Calculated properties

Task: estimate the DFT-PBE result for C₆CaLi₂P (space group P3m1).
Answer: computed band gap 0.00 eV